compound & system & theory & remark & result \\
\hline
defective SrHfO$_{3}$ (perovskite, 8 f.u. cell, 1 Sr vacancy + 1 O vacancy) & lowest arrangement found, stress-free, space group Pm, pseudocubic axes a ≤ b ≤ c, single domain at 0 K and fixed strain & LDA & not checked against measurements & effective dielectric constant along the c axis over a ±1 MV/cm field range 24.4; P$_{c}$(E$_{c}$ = 1 MV/cm) − P$_{c}$(0) for a field along c 2.08 μC/cm2; c-axis energy storage density (ESD) at 1 MV/cm 1.03 J/cm³ \\
rutile TiO$_{2}$–HfO$_{2}$ with (110) superlattice ordering & 1 and 1 cation planes in turn, stress-free, space group Pm, the ideal rutile cell's axes a ≤ b, single domain at 0 K and fixed strain & r2SCAN+rVV10 with PBEsol's Born charges and ε∞ & this method missed its lab check; the cell is polar, so this may be a frozen ferroelectric's response; undoped rutile TiO2 comes out much too soft & out-of-plane dielectric constant between fields of ±1 MV/cm 41.9; field-induced out-of-plane polarization at 1 MV/cm 3.62 μC/cm2; stored energy density ∫E dP from 0 to 1 MV/cm normal to the layers 1.81 J/cm³ \\